We ran HSE06 on trigonal ZnGeTeO6 in P-31c, no. 163 and found that its theoretical E_gap is 3.95 eV.
We ran HSE06 on orthorhombic Rh3Ir in Cmmm, no. 65 and found that its theoretical E_gap is 0.00 eV.